Computed values

According to r²SCAN, marcasite-type RuSb2 (Pnnm) (+2% biaxial strain in the (001) plane, other dimensions held) has a lowest Γ-point phonon frequency excluding acoustic modes (imaginary reported as negative) of 90.10 cm⁻¹.
At the PET-MAD-S 1.6 (machine-learned potential) level, Ca3PI3 (Pm-3m) shows a lowest Γ-point phonon frequency excluding acoustic modes (imaginary reported as negative) of 28.99 cm⁻¹.
At the PET-OMat-S (machine-learned potential) level, Fe₃RuC₄ (R3) shows a lowest Γ-point phonon frequency excluding acoustic modes (imaginary reported as negative) of 178.7 cm⁻¹.
At the r²SCAN level, ordered Sn₀.₆₂₅Si₀.₃₇₅ (P4̄3m) shows a lowest Γ-point phonon frequency excluding acoustic modes (imaginary reported as negative) of 55.11 cm⁻¹.
According to SevenNet-0 (machine-learned potential), ordered ZnSe₀.₅Te₀.₅ (Pmn2₁) has a lowest Γ-point phonon frequency excluding acoustic modes (imaginary reported as negative) of 40.40 cm⁻¹.
According to r²SCAN, Al₃NPAs (P3m1) has a lowest Γ-point phonon frequency excluding acoustic modes (imaginary reported as negative) of 80.45 cm⁻¹.
According to PET-OMat-S (machine-learned potential), ordered Hg₀.₅Zn₀.₅S₀.₅Te₀.₅ (R3m) has a lowest Γ-point phonon frequency excluding acoustic modes (imaginary reported as negative) of 29.05 cm⁻¹.
At the PET-OMAD-S+D3(BJ) (machine-learned potential) level, ordered W₀.₅Mo₀.₅Se₂ (Pmmn) (-4.5% uniaxial strain along [001], other dimensions held) shows a lowest Γ-point phonon frequency excluding acoustic modes (imaginary reported as negative) of 31.33 cm⁻¹.
At the PBEsol level, In2GaAlSb4 (Pmm2) shows a lowest Γ-point phonon frequency excluding acoustic modes (imaginary reported as negative) of 40.48 cm⁻¹.
According to PBE+D3(BJ), InGaO3 (R-3) has a lowest Γ-point phonon frequency excluding acoustic modes (imaginary reported as negative) of 129.0 cm⁻¹.
According to LDA, ordered Ga₀.₅Al₀.₅As₀.₅Sb₀.₅ (P3m1) (-1.6% uniaxial strain along [0001]) has a lowest Γ-point phonon frequency excluding acoustic modes (imaginary reported as negative) of 47.05 cm⁻¹.
At the r²SCAN level, Ru2GeSi (Fm-3m) shows a lowest Γ-point phonon frequency excluding acoustic modes (imaginary reported as negative) of 182.8 cm⁻¹.
According to MACE-MPA-0 (machine-learned potential), ordered Sn₀.₅Si₀.₅C (P4̄m2) has a lowest Γ-point phonon frequency excluding acoustic modes (imaginary reported as negative) of 199.2 cm⁻¹.
At the MACE-MPA-0+D3(BJ) (machine-learned potential) level, ordered InTe₀.₅Se₀.₂₅S₀.₂₅ (P3m1) shows a lowest Γ-point phonon frequency excluding acoustic modes (imaginary reported as negative) of 14.93 cm⁻¹.
According to PET-OMAD-S (machine-learned potential), Au3Ga3Bi2 (Pmm2) has a lowest Γ-point phonon frequency excluding acoustic modes (imaginary reported as negative) of 22.67 cm⁻¹.
At the PET-OMat-S (machine-learned potential) level, HfGe2SiO8 (Cmm2) shows a lowest Γ-point phonon frequency excluding acoustic modes (imaginary reported as negative) of 81.50 cm⁻¹.
According to PBE, ordered CaZr₀.₅Ti₀.₅O₃ (Amm2) (on the lattice of Pb2ZrTiO6) has a lowest Γ-point phonon frequency excluding acoustic modes (imaginary reported as negative) of -73.79 cm⁻¹, an average high-frequency dielectric constant of 4.405 and a n∞ (orientational average) of 2.099.
According to PBE, V₃HfO₈ (P4̄m2) has a lowest Γ-point phonon frequency excluding acoustic modes (imaginary reported as negative) of -130.9 cm⁻¹.
At the GFN1-xTB (tight binding) level, ordered AlP₀.₇₅As₀.₂₅ (Pm) shows a lowest Γ-point phonon frequency excluding acoustic modes (imaginary reported as negative) of 68.41 cm⁻¹.
According to PET-OMat-S (machine-learned potential), hcp Cu (P63/mmc) has a lowest Γ-point phonon frequency excluding acoustic modes (imaginary reported as negative) of 101.7 cm⁻¹.
At the PBEsol level, trirutile TiLi₂F₆ (-4.5% biaxial strain in the (001) plane, other dimensions held) shows a lowest Γ-point phonon frequency excluding acoustic modes (imaginary reported as negative) of 18.41 cm⁻¹.
According to PBEsol, CdSiMoO₆ (P312) (+2.4% uniaxial strain along [1-100]) has a lowest Γ-point phonon frequency excluding acoustic modes (imaginary reported as negative) of -38.04 cm⁻¹, an average high-frequency dielectric constant of 5.476 and a n∞ (orientational average) of 2.340.
At the GFN1-xTB (tight binding) level, ordered InP₀.₅As₀.₅ (P4̄m2) (at 0.5 GPa) shows a lowest Γ-point phonon frequency excluding acoustic modes (imaginary reported as negative) of 29.39 cm⁻¹.
According to MACE-MPA-0 (machine-learned potential), Al₂GaAsSb₂ (Imm2) (at 3 GPa) has a lowest Γ-point phonon frequency excluding acoustic modes (imaginary reported as negative) of 66.23 cm⁻¹.
According to PBE+D3(BJ), ordered GaTe₀.₅Se₀.₅ (P6̄m2) (+2.4% biaxial strain in the (0001) plane, other dimensions held) has a lowest Γ-point phonon frequency excluding acoustic modes (imaginary reported as negative) of 17.41 cm⁻¹.
According to PBE, MgZnO2 (P3m1) has a lowest Γ-point phonon frequency excluding acoustic modes (imaginary reported as negative) of 129.8 cm⁻¹, an average high-frequency dielectric constant of 3.765 and a n∞ (orientational average) of 1.940.
At the EAM (force field) level, NiMo₃ (Pm3̄m) shows a lowest Γ-point phonon frequency excluding acoustic modes (imaginary reported as negative) of 127.1 cm⁻¹.
According to PET-MAD-S 1.6+D3(BJ) (machine-learned potential), PtS₂ (P3̄m1) (+1.6% biaxial strain in the (0001) plane, other dimensions held) (remark: doubtful: it relaxed to a cell whose proportions differ from the given one's by over 8%) has a lowest Γ-point phonon frequency excluding acoustic modes (imaginary reported as negative) of 298.4 cm⁻¹.
According to MACE-MPA-0 (machine-learned potential), NiAu₂ScO₄ (P3̄m1) (remark: not the ground state) has a lowest Γ-point phonon frequency excluding acoustic modes (imaginary reported as negative) of 62.34 cm⁻¹.
At the MACE-MPA-0 (machine-learned potential) level, TiZr2O6 (Immm) (at 6 GPa) shows a lowest Γ-point phonon frequency excluding acoustic modes (imaginary reported as negative) of -115.5 cm⁻¹.
According to optB88-vdW, IrO₂ (P4₂/mnm) has a lowest Γ-point phonon frequency excluding acoustic modes (imaginary reported as negative) of 158.2 cm⁻¹.
According to SevenNet-l3i5+D3(BJ) (machine-learned potential), ferroelectric TaLiO₃ (R3c) (+2.4% biaxial strain in the (0001) plane) has a lowest Γ-point phonon frequency excluding acoustic modes (imaginary reported as negative) of 125.3 cm⁻¹.